| Formula | Space group | Method | Energy relative to the composition-weighted average of MnB2 and WB2 in their R-3m forms [meV atom⁻¹] |
|---|---|---|---|
| MnWB4 | #11 | SevenNet-l3i5 (machine-learned potential) | -27.57 |